Computed values

formula; space group; case; functional; remark; result
second transition state in the aqueous oxidation of the Si-H bond of SiH(GeH3)(OH)-H (a cluster model of SiGe) by peracetic acid; -; "3 further explicit waters, etchant at 1 mol/L, multistep oxidation; at this point: 2 H transfers"; B3LYP-D4/C-PCM; -; "Si-H bond distance (bond to the leaving group) 1.489 Å; unsigned wavenumber of the imaginary mode 351 cm⁻¹"
B1 MgO; -; Mg-site Co (Co_Mg), charge +2, spin 1/2, about D3d symmetry, nucleus: Co with 6 O at 1.92 Å, part of the defect and with the most spin; PBEsol on HSE06 geometries; "transition-metal guests' couplings missed their lab check; a mean over unlike nuclei or directions; another electronic state than HSE06's; the orbital term is left out, and may be large"; "A_iso(⁵⁹Co) -108 MHz; axial hyperfine interaction constant b for Co-59 (A∥ = a + 2b) -50.6 MHz"
Au(100) + 8.9 Cl/nm² (adsorbed on the bare surface); -; 1.34 nm² surface cell; r2SCAN+rVV10; "a rebuilt layer, which a real surface needn't reach; from a provisional projection"; "mean ICOHP per Cl–Au bond, added Cl with 2 Au neighbours -1.71 eV; average covalent bond order ICOBI between Cl and Au for newly added Cl bonded to 2 Au 0.28"
AlN(10-10), with one NH2 on each top Al and one H on each top N; -; "band of the wag of NH2 bonded to Al (mixed with the torsion of NH2 bonded to Al; 5 modes per cell) at the reacting site before the step N-H* + MoO2Cl2 → N-MoO2Cl* + HCl, 0.9 nm² cell"; PBEsol; "not checked against measurements; less sure, as it couples to atoms that were held"; infrared intensity I⊥ (per cell, field perpendicular to the surface plane) 8.0 km/mol
4H-SiC; -; Ga-Sc pair (Ga_Si–Sc_Si), most stable geometry for each charge state; HSEsol; "the spin is unsure; not checked against measurements"; "Ω_rel at q = 0 12.4 Å³; slope of the defect formation energy versus biaxial strain in the (001) plane (tensile positive) for charge state 0 -403 meV/%; strain derivative of the defect formation energy for uniaxial stress along [100] (tensile strain positive), charge state 0, minimum over defect orientations -160 meV/%; dE_f/dε for uniaxial stress ∥ [100] (ε > 0 in tension, q = 0, max. over orientations) -157 meV/%"
h-BN; P63/mmc; Be on B's site next to C on B's site, at the measured lattice, charge -1, spin 1/2, about Cs symmetry; HSE06; -; "spin population summed over all B atoms 0.35 electrons; spin population summed over all Be atoms 0.01 electrons; spin population summed over all C atoms 0.51 electrons; spin population summed over all N atoms 0.13 electrons"
Ta(CH3O)4(NH2) + NH3 → Ta(CH3O)3(NH2)2 + CH3OH (gas-phase protonolysis); -; -; ωB97X-D3(BJ); -; "activation entropy at 298 K and 1 bar relative to the separated reactants on the singlet surface -168.8 J/(mol K); ZPE contribution to ΔH‡ relative to the separated reactants on the singlet surface -0.6 kJ mol⁻¹"
aqueous Si-C bond cleavage of SiF3-CH=CH2 by OH⁻ (cluster model of an as-deposited or plasma-treated low-k film); -; associative attack at 1 molar etchant, with 3 more water molecules included explicitly; ωB97M-V/SMD//B3LYP-D4; "this method missed its lab check; no saddle was found, so a constrained structure stands in for it; in ωB97M-V/SMD it lies below a neighboring minimum, so is no barrier from that side"; relative Gibbs energy of TS1 (Si-O bond forming and H transfer, 25 °C, separated reactants taken as zero) 32.7 kJ mol⁻¹
alpha-cristobalite SiO2 (101) surface carrying 4.9 × 10¹⁴ single silanols/cm²; -; band of the antisymmetric Mo-Cl stretch of Cl bonded to Mo (one mode per cell) at the reacting site after the step O-MoCl4* + AlEt3 → O-MoEtCl3* + AlEt2Cl (earlier: MoCl5 binds at O-H and loses Cl as HCl), cell area 1.6 nm²; PBEsol; "such values missed their lab check in r2SCAN+rVV10; another conformer than in r2SCAN+rVV10; the product may have lower forms; less sure, as it couples to atoms that were held"; vibrational frequency in the harmonic approximation 379 cm⁻¹
amorphous InGaZnO4 with a low mass density of 4.75 g cm⁻³; -; "Ga atom (bonded to 4 O; to 5 O without the defect; 2.40 Å from the defect) at an O vacancy (charge +2; the missing O was bonded to 3 In and 1 Ga; nearest metals In at 2.0 Å, In at 2.2 Å, Ga at 2.4 Å, In at 2.8 Å and Zn at 3.6 Å)"; HSE06 on r2SCAN geometries; "such values missed their lab check; a learned potential made the glass; includes a lasting rearrangement of the glass"; ⁷¹Ga quadrupole coupling C_Q (eQV_zz/h) 9.9 MHz
bare GaN(10-10); -; "surface N atom (bonded to H and 3 Ga; level with the adsorbate-free surface's top heavy atom) beside the adsorbed product of the step N2H4 → NHNH2* + H* (N2H4 dissociates at a bond to H), coverage 1.01 per nm²"; r2SCAN ΔSCF on r2SCAN+rVV10 geometries; "its lab check passed, but had no case like this; the product may have lower forms"; "N 1s binding energy (referenced to the vacuum level of the adsorbate-free surface, calibrated to one measured line) 402.69 eV; N 1s relative binding energy (substrate line set to zero) 0.90 eV; initial-state term of ΔEB(N 1s) relative to the substrate line 0.18 eV; ΔBE_final(N 1s) vs. substrate peak 0.72 eV"
elementary step Al(C2H5)F2* → AlF2* + C2H5* on the Al-terminated D0₂₃-ZrAl3(110) slab; -; -; rev-vdW-DF2; this method puts whole depositions too far uphill; energy of reaction with all species adsorbed separately 0.45 eV